Relaxed structures from a DFT study of S on As's site at the As core of the Frank partial of vacancy type in GaAs (F-43m)

They can include metastable forms and reference structures, such as a clean host or a free molecule. Learned potentials proposed many of the starting structures, and made any amorphous part.

The defect in the dipole's cell (As307Ga308S, charge -1), relaxed in r2SCAN:
616
Lattice="21.3215 -21.2769 -1.8854 20.0624 21.2769 1.9412 0 0 16.0337" pbc="T T T"
Ga 10.264 -3.706 -0.059
As 24.029 -11.892 0.046
Ga 26.371 -11.081 0.016
As 26.331 -8.609 0.031
Ga 21.726 -7.771 0.049
Ga 28.564 -7.601 0.006
Ga 14.825 -7.423 0.044
As 33.081 -7.419 0.049
Ga 7.856 -6.689 0.036
As 21.718 -5.323 0.044
As 28.515 -5.192 0.024
As 14.852 -4.994 0.037
Ga 24.021 -4.559 0.038
Ga 17.194 -4.351 0.049
As 7.896 -4.229 0.023
Ga 30.555 -3.863 0.041
Ga 3.346 -2.998 0.025
As 24.098 -2.121 0.031
Ga 29.533 -1.688 0.03
Ga 19.556 -1.184 0.049
Ga 26.357 -1.226 0.019
Ga 12.669 -0.853 0.048
As 3.49 -0.517 0.039
As 37.717 -0.35 0.046
As 19.124 -18.344 0.086
Ga 21.517 -17.587 0.088
As 21.633 -15.125 0.067
Ga 24.01 -14.358 0.053
Ga 16.968 -14.112 0.072
As 17.025 -11.649 0.064
Ga 19.375 -10.963 0.06
Ga 12.438 -10.432 0.071
As 19.399 -8.511 0.054
As 12.454 -7.98 0.078
Ga 35.279 -6.241 0.062
As 35.286 -3.716 0.055
Ga 37.644 -2.845 0.056
As 17.241 -1.928 0.061
As 12.714 1.456 0.78
As 9.639 9.931 1.919
Ga 11.691 11.36 1.948
Ga 27.561 -14.323 2.039
As 27.542 -11.809 2.041
Ga 29.751 -10.603 1.991
As 29.781 -8.132 2.029
Ga 25.188 -7.791 2.037
As 8.959 -7.604 2.048
Ga 31.9 -6.75 2.049
As 25.165 -5.333 2.039
Ga 20.617 -4.469 2.05
Ga 27.417 -4.38 2.028
As 31.89 -4.238 2.047
As 4.488 -3.881 2.03
Ga 6.873 -3.239 2.042
As 20.682 -2.03 2.045
As 27.717 -1.946 2.03
Ga 22.99 -1.262 2.039
Ga 16.075 -1.09 2.043
As 7.137 -0.749 2.046
As 34.072 -0.293 2.039
Ga 4.805 0.279 2.013
Ga 38.96 0.454 2.048
Ga 31.876 0.996 2.025
As 22.973 1.167 2.032
As 16.232 1.309 2.045
Ga 25.281 1.947 2.024
Ga 18.502 2.093 2.032
As 4.996 2.776 1.994
Ga 7.424 3.522 2.01
As 32.161 3.476 2.016
Ga 34.549 4.029 2.019
As 25.282 4.353 2.015
As 18.469 4.522 2.01
As 11.252 4.728 1.999
Ga 27.633 4.912 2.013
Ga 13.68 5.248 2.02
Ga 20.771 5.291 2.007
As 7.512 6.094 1.962
As 34.668 6.512 2.008
Ga 9.76 7.339 2.038
As 27.72 7.343 2
As 13.955 7.67 1.972
As 20.82 7.728 1.99
Ga 30.102 7.843 2.003
Ga 23.137 8.459 1.993
Ga 16.222 8.568 1.972
As 30.129 10.297 1.993
As 23.175 10.9 1.98
As 16.287 11.023 1.963
Ga 25.517 11.571 1.984
Ga 18.592 11.847 1.97
As 25.552 14.014 1.972
As 18.63 14.309 1.958
Ga 20.967 15.081 1.965
As 21.038 17.542 1.955
As 22.704 -18.416 2.095
Ga 17.955 -17.493 2.089
As 25.189 -15.162 2.061
As 18.093 -15.017 2.075
Ga 20.463 -14.288 2.071
As 20.517 -11.824 2.062
As 13.563 -11.354 2.065
Ga 22.864 -11.066 2.051
Ga 15.919 -10.737 2.068
As 22.871 -8.604 2.05
As 15.938 -8.287 2.064
Ga 18.287 -7.64 2.059
Ga 11.31 -7.005 2.054
As 18.301 -5.201 2.056
As 11.325 -4.525 2.052
Ga 13.74 -4.189 2.06
Ga 34.059 -2.917 2.051
As 13.715 -1.802 2.066
As 12.668 1.527 3.281
Ga 14.983 2.149 3.942
As 17.509 17.605 3.949
As 19.975 20.87 3.944
Ga 26.333 -11.065 4.049
As 12.458 -7.965 4.035
Ga 28.543 -7.577 4.038
As 28.504 -5.175 4.04
Ga 24.026 -4.566 4.047
Ga 30.553 -3.861 4.048
Ga 3.351 -2.979 4.024
As 24.098 -2.127 4.046
As 17.235 -1.913 4.038
Ga 29.532 -1.687 4.012
Ga 19.55 -1.175 4.036
Ga 26.357 -1.231 4.04
As 3.5 -0.496 3.997
Ga 1.169 0.389 3.99
As 30.535 0.505 4.034
Ga 35.366 0.524 4.034
As 26.385 1.149 4.038
Ga 21.839 2.008 4.033
As 8.559 2.602 4.038
As 35.63 3.051 4.027
Ga 10.997 3.364 3.993
Ga 3.783 3.638 3.981
As 28.728 4.11 4.037
As 21.877 4.443 4.017
As 15.023 4.546 3.959
Ga 31.121 4.47 4.033
Ga 24.19 5.18 4.031
Ga 17.315 5.349 3.993
As 31.217 6.925 4.013
Ga 33.587 7.465 4.016
As 24.256 7.607 3.996
As 17.391 7.782 3.975
Ga 26.6 8.253 3.983
Ga 12.801 8.364 4.003
Ga 19.694 8.57 3.988
As 26.638 10.684 3.982
As 12.907 10.788 3.967
As 19.737 11.019 3.977
Ga 29.015 11.218 3.995
Ga 15.136 11.805 3.972
Ga 22.062 11.772 3.982
As 22.11 14.227 3.971
As 15.158 14.279 3.956
Ga 24.462 14.928 3.98
Ga 17.471 15.137 3.96
Ga 19.875 18.394 3.955
As 19.125 -18.345 4.096
Ga 21.517 -17.589 4.099
As 21.622 -15.127 4.08
Ga 23.989 -14.359 4.07
Ga 16.973 -14.118 4.08
As 24.008 -11.892 4.064
As 17.03 -11.654 4.07
Ga 19.382 -10.966 4.07
Ga 12.446 -10.417 4.053
As 26.318 -8.598 4.051
As 19.403 -8.514 4.063
Ga 21.731 -7.776 4.058
Ga 14.827 -7.406 4.079
As 33.071 -7.406 4.069
Ga 7.861 -6.675 4.055
Ga 35.278 -6.239 4.069
As 21.722 -5.327 4.053
As 14.848 -4.972 4.089
Ga 17.192 -4.337 4.058
As 7.904 -4.208 4.061
As 35.283 -3.715 4.056
Ga 37.641 -2.845 4.064
Ga 12.682 -0.775 4.064
As 37.716 -0.349 4.05
Ga 8.245 0.105 4.131
As 19.536 1.257 4.065
As 10.934 6.85 4.089
Ga 10.268 -3.668 4.153
As 10.344 -1.245 4.784
Ga 28.604 1.82 4.792
As 7.411 6.194 5.948
Ga 9.552 7.61 5.872
As 9.541 10.081 5.936
Ga 27.412 -4.368 6.047
As 4.472 -3.871 6.034
As 27.735 -1.938 6.04
Ga 22.966 -1.271 6.046
Ga 16.186 -1.023 6.049
As 34.132 -0.32 6.048
Ga 4.674 0.333 6.019
Ga 31.935 0.877 6.035
As 22.926 1.158 6.036
Ga 25.206 1.907 6.031
Ga 18.346 2.116 6.041
As 4.969 2.816 5.993
As 32.159 3.413 6.025
Ga 7.391 3.631 6.002
Ga 34.536 4.019 6.03
As 25.316 4.335 6.019
As 18.439 4.542 6.016
Ga 27.653 5.049 6.017
Ga 13.847 5.114 6.009
Ga 20.753 5.284 6.014
As 34.67 6.504 6.022
As 27.706 7.444 6.007
As 14.011 7.564 5.963
As 20.831 7.725 5.989
Ga 30.106 7.863 6.01
Ga 16.252 8.527 5.999
Ga 23.147 8.464 5.996
As 30.138 10.313 6.002
As 23.183 10.904 5.987
As 16.291 10.992 5.972
Ga 11.683 11.384 5.96
Ga 25.528 11.558 5.993
Ga 18.592 11.842 5.98
As 25.562 14.01 5.986
As 18.631 14.305 5.966
Ga 20.969 15.084 5.971
As 21.043 17.547 5.96
As 22.704 -18.415 6.111
Ga 17.956 -17.491 6.099
As 25.161 -15.16 6.092
As 18.097 -15.015 6.089
Ga 20.468 -14.288 6.091
Ga 27.514 -14.316 6.065
As 20.517 -11.824 6.079
As 27.516 -11.803 6.071
As 13.554 -11.333 6.071
Ga 22.863 -11.066 6.077
Ga 15.92 -10.752 6.075
Ga 29.699 -10.56 6.056
As 22.87 -8.604 6.066
As 15.944 -8.308 6.07
As 29.768 -8.098 6.061
Ga 25.185 -7.79 6.064
As 8.98 -7.605 6.054
Ga 18.287 -7.641 6.067
Ga 11.364 -7.117 6.063
Ga 31.895 -6.729 6.069
As 25.165 -5.331 6.055
As 18.298 -5.202 6.061
As 11.41 -4.687 6.062
Ga 20.613 -4.473 6.056
As 31.885 -4.219 6.06
Ga 13.738 -4.014 6.071
Ga 6.837 -3.188 6.051
Ga 34.073 -2.928 6.061
As 20.652 -2.035 6.051
As 13.839 -1.561 6.083
As 6.925 -0.658 6.065
Ga 38.967 0.453 6.056
As 16.006 1.382 6.061
As 12.052 3.463 6.223
As 10.375 -1.21 7.312
Ga 28.603 1.826 7.266
Ga 8.334 0.206 7.934
As 10.675 6.96 7.891
Ga 7.868 -6.669 8.049
As 14.848 -4.967 8.048
As 7.917 -4.201 8.031
Ga 10.277 -3.639 7.961
Ga 3.355 -2.971 8.037
As 24.099 -2.122 8.049
Ga 26.359 -1.226 8.038
As 3.501 -0.486 8.045
Ga 1.167 0.39 8.028
As 30.532 0.513 8.034
As 26.385 1.154 8.026
As 19.535 1.26 8.018
Ga 21.838 2.011 8.035
As 8.598 2.816 8.013
As 35.632 3.05 8.035
Ga 3.782 3.641 7.997
As 28.727 4.12 8.005
Ga 10.715 4.442 8.027
As 21.876 4.445 8.02
Ga 31.121 4.472 8.013
Ga 24.189 5.181 8.004
As 31.218 6.927 8.013
Ga 33.583 7.48 8.019
As 24.253 7.609 8.007
As 17.447 7.782 7.993
Ga 12.834 8.235 7.953
Ga 26.599 8.252 8.028
Ga 19.736 8.577 7.996
As 12.882 10.7 7.951
As 26.639 10.684 8.008
As 19.753 11.025 7.982
Ga 29.014 11.218 8.005
Ga 15.116 11.771 7.965
Ga 22.074 11.78 7.989
As 22.114 14.234 7.978
As 15.147 14.259 7.959
Ga 24.462 14.937 7.981
Ga 17.466 15.129 7.966
As 17.507 17.602 7.956
Ga 19.879 18.396 7.961
As 19.999 20.874 7.951
As 19.124 -18.343 8.106
Ga 21.516 -17.585 8.112
As 21.633 -15.124 8.105
Ga 24.008 -14.355 8.115
Ga 16.973 -14.115 8.092
As 24.016 -11.89 8.092
As 17.03 -11.652 8.082
Ga 26.349 -11.076 8.103
Ga 19.38 -10.963 8.081
Ga 12.44 -10.426 8.085
As 26.318 -8.604 8.076
As 19.403 -8.511 8.072
As 12.456 -7.971 8.091
Ga 21.73 -7.772 8.071
Ga 28.531 -7.561 8.07
Ga 14.824 -7.403 8.059
As 33.077 -7.422 8.066
Ga 35.279 -6.246 8.076
As 21.721 -5.323 8.062
As 28.496 -5.162 8.06
Ga 24.025 -4.56 8.06
Ga 17.192 -4.329 8.061
Ga 30.547 -3.852 8.064
As 35.284 -3.719 8.07
Ga 37.641 -2.847 8.072
As 17.228 -1.905 8.072
Ga 29.529 -1.678 8.053
Ga 19.545 -1.173 8.063
Ga 12.69 -0.601 8.064
As 37.717 -0.35 8.062
Ga 35.368 0.524 8.059
As 15.074 4.536 8.059
Ga 17.353 5.351 8.05
Ga 14.925 2.135 8.175
As 12.567 1.737 8.818
Ga 9.464 7.598 9.871
Ga 11.699 11.358 9.95
As 4.503 -3.864 10.037
Ga 6.89 -3.203 10.03
As 13.695 -1.736 10.046
As 7.171 -0.694 10.004
Ga 4.816 0.293 10.025
Ga 31.876 0.998 10.044
As 22.97 1.172 10.042
Ga 25.279 1.949 10.039
As 4.977 2.793 10.015
As 32.162 3.477 10.033
Ga 7.382 3.576 10.005
Ga 34.551 4.029 10.036
As 25.277 4.355 10.028
As 18.489 4.526 10.047
Ga 27.629 4.914 10.028
Ga 20.787 5.295 10.034
As 7.389 6.155 9.967
As 34.672 6.511 10.025
As 27.719 7.346 10.017
As 14.079 7.683 9.965
As 20.835 7.734 10.013
Ga 30.103 7.844 10.019
Ga 23.15 8.466 10.013
Ga 16.325 8.596 9.983
As 9.537 10.066 9.952
As 30.132 10.298 10.009
As 23.187 10.909 9.997
As 16.315 11.038 9.972
Ga 25.527 11.582 10.001
Ga 18.616 11.864 9.981
As 25.566 14.029 9.987
As 18.642 14.321 9.972
Ga 20.979 15.095 9.98
As 21.048 17.555 9.97
As 22.706 -18.418 10.117
Ga 17.955 -17.494 10.109
As 25.223 -15.168 10.126
As 18.093 -15.018 10.098
Ga 20.462 -14.289 10.103
Ga 27.615 -14.333 10.128
As 20.513 -11.825 10.089
As 27.583 -11.816 10.105
As 13.562 -11.354 10.078
Ga 22.857 -11.064 10.092
Ga 15.918 -10.735 10.08
As 22.868 -8.602 10.078
As 15.938 -8.284 10.071
As 29.78 -8.114 10.061
Ga 25.184 -7.787 10.081
As 8.964 -7.6 10.058
Ga 18.286 -7.635 10.072
Ga 11.314 -6.995 10.064
Ga 31.894 -6.735 10.066
As 25.163 -5.329 10.068
As 18.3 -5.195 10.065
As 11.328 -4.512 10.059
Ga 20.616 -4.465 10.063
Ga 27.411 -4.368 10.071
As 31.888 -4.226 10.061
Ga 13.734 -4.134 10.056
Ga 34.059 -2.912 10.065
As 20.679 -2.025 10.056
As 27.717 -1.937 10.059
Ga 22.987 -1.257 10.054
Ga 16.068 -1.073 10.069
As 34.073 -0.29 10.054
Ga 38.96 0.456 10.063
As 16.229 1.324 10.057
Ga 18.501 2.096 10.05
Ga 13.967 5.283 10.087
Ga 29.806 -10.583 10.16
As 11.553 4.782 10.445
As 12.741 1.469 11.36
As 10.865 6.872 11.717
Ga 12.884 8.336 11.948
As 12.458 -7.969 12.044
Ga 3.348 -2.992 12.032
Ga 29.533 -1.688 12.036
As 3.494 -0.512 11.996
Ga 1.168 0.387 12.004
Ga 21.847 2.01 12.05
Ga 15.026 2.131 11.993
As 8.549 2.528 12.01
As 35.63 3.051 12.045
Ga 3.785 3.63 12.017
As 21.887 4.444 12.042
Ga 31.12 4.471 12.049
As 31.217 6.925 12.029
Ga 33.586 7.465 12.03
As 24.259 7.61 12.018
As 17.414 7.784 12.012
Ga 26.603 8.256 12.001
Ga 19.716 8.577 12.016
As 26.642 10.688 11.999
As 12.894 10.772 11.971
As 19.746 11.026 11.993
Ga 29.019 11.22 12.009
Ga 15.134 11.789 11.97
Ga 22.071 11.78 11.998
As 22.119 14.237 11.986
As 15.157 14.268 11.966
Ga 24.473 14.942 11.992
Ga 17.471 15.132 11.974
As 17.507 17.602 11.964
Ga 19.874 18.393 11.969
As 19.974 20.87 11.958
As 19.127 -18.345 12.116
Ga 21.52 -17.592 12.122
As 21.634 -15.129 12.108
Ga 24.009 -14.363 12.113
Ga 16.966 -14.118 12.096
As 24.021 -11.895 12.094
As 17.023 -11.653 12.085
Ga 26.357 -11.085 12.094
Ga 19.373 -10.963 12.088
Ga 12.446 -10.42 12.066
As 26.33 -8.61 12.08
As 19.397 -8.511 12.078
Ga 21.723 -7.77 12.077
Ga 28.561 -7.589 12.084
Ga 14.825 -7.403 12.081
As 33.09 -7.381 12.065
Ga 7.857 -6.684 12.061
Ga 35.287 -6.226 12.078
As 21.717 -5.322 12.069
As 28.509 -5.184 12.072
As 14.847 -4.969 12.074
Ga 24.019 -4.557 12.068
Ga 17.193 -4.34 12.071
As 7.898 -4.219 12.053
Ga 30.555 -3.863 12.072
As 35.289 -3.706 12.068
Ga 37.645 -2.84 12.079
As 24.095 -2.119 12.062
As 17.237 -1.917 12.05
Ga 19.553 -1.178 12.052
Ga 26.354 -1.224 12.063
Ga 12.675 -0.826 12.102
As 37.718 -0.346 12.067
Ga 8.235 0.04 12.132
As 30.536 0.504 12.052
Ga 35.367 0.523 12.052
As 26.384 1.155 12.055
As 19.546 1.254 12.076
Ga 11.016 3.051 12.088
As 28.728 4.111 12.051
As 15.086 4.525 12.089
Ga 24.198 5.182 12.051
Ga 17.372 5.35 12.055
Ga 10.266 -3.702 12.166
As 10.337 -1.289 12.808
Ga 28.605 1.821 12.809
As 9.779 9.837 13.866
Ga 11.627 11.421 13.947
Ga 29.899 -10.719 13.969
As 4.45 -3.901 14.047
As 6.887 -0.748 14.043
Ga 4.644 0.268 14.035
Ga 25.209 1.91 14.049
As 4.958 2.735 14.014
Ga 7.384 3.438 14.026
As 32.157 3.412 14.041
Ga 34.534 4.019 14.047
As 25.323 4.337 14.039
Ga 27.658 5.048 14.035
Ga 20.774 5.283 14.048
As 7.516 5.942 14
Ga 10.032 6.182 13.99
As 34.665 6.503 14.038
As 27.707 7.444 14.025
As 13.973 7.609 13.988
As 20.829 7.724 14.021
Ga 30.107 7.864 14.027
Ga 23.146 8.463 14.02
Ga 16.244 8.551 14.01
As 30.138 10.313 14.017
As 23.179 10.903 14.005
As 16.284 11.009 13.987
Ga 25.525 11.555 14.009
Ga 18.591 11.843 13.993
As 25.558 14.006 14
As 18.629 14.306 13.982
Ga 20.967 15.081 13.986
As 21.04 17.543 13.974
As 22.715 -18.42 14.127
Ga 17.952 -17.492 14.115
As 25.241 -15.177 14.098
As 18.089 -15.015 14.103
Ga 27.65 -14.364 14.108
Ga 20.458 -14.287 14.103
As 20.512 -11.823 14.092
As 27.616 -11.847 14.061
As 13.55 -11.333 14.087
Ga 22.856 -11.061 14.088
Ga 15.914 -10.75 14.088
As 22.868 -8.599 14.079
As 15.938 -8.307 14.078
As 29.822 -8.21 14.058
Ga 25.184 -7.783 14.072
As 8.972 -7.612 14.069
Ga 18.282 -7.644 14.082
Ga 11.361 -7.144 14.077
Ga 31.895 -6.756 14.074
As 25.164 -5.325 14.069
As 18.295 -5.206 14.075
As 11.411 -4.723 14.072
Ga 20.61 -4.474 14.073
Ga 27.414 -4.367 14.067
As 31.894 -4.237 14.074
Ga 13.748 -4.076 14.078
Ga 6.817 -3.253 14.052
Ga 34.074 -2.934 14.076
As 20.654 -2.037 14.066
As 27.736 -1.937 14.061
As 13.856 -1.634 14.087
Ga 22.966 -1.269 14.063
Ga 16.198 -1.059 14.077
As 34.132 -0.323 14.064
Ga 38.969 0.453 14.073
Ga 31.936 0.876 14.052
As 22.93 1.159 14.053
As 16.049 1.348 14.084
Ga 18.383 2.104 14.064
As 18.465 4.53 14.067
Ga 13.831 5.18 14.071
As 11.523 4.204 14.156
As 10.331 -1.291 15.332
Ga 28.605 1.822 15.283
S 10.74 7.388 15.891
As 12.89 10.821 15.948
Ga 8.215 0.021 15.971
Ga 1.167 0.385 16.046
As 30.533 0.506 16.05
As 19.55 1.248 16.045
As 26.387 1.154 16.044
As 8.532 2.494 16.045
Ga 3.803 3.622 16.018
As 28.729 4.117 16.022
As 21.891 4.439 16.046
Ga 31.122 4.472 16.03
Ga 24.2 5.179 16.026
As 31.216 6.927 16.03
Ga 33.58 7.48 16.036
As 24.255 7.607 16.027
As 17.393 7.776 16.019
Ga 26.599 8.25 16.045
Ga 12.849 8.394 15.973
Ga 19.698 8.565 16.016
As 26.634 10.68 16.025
As 19.731 11.014 16.001
Ga 29.009 11.214 16.021
Ga 15.13 11.812 15.989
Ga 22.056 11.764 16.007
As 22.097 14.217 15.995
As 15.157 14.288 15.975
Ga 24.446 14.914 15.998
Ga 17.473 15.14 15.984
As 17.512 17.609 15.972
Ga 19.883 18.396 15.978
As 20.002 20.873 15.967
Ga 35.367 0.521 16.076
Ga 21.849 2.006 16.057
As 35.629 3.048 16.052
As 14.995 4.542 16.1
Ga 17.304 5.343 16.058
Ga 15.009 2.146 16.169
Ga 10.966 3.124 16.266
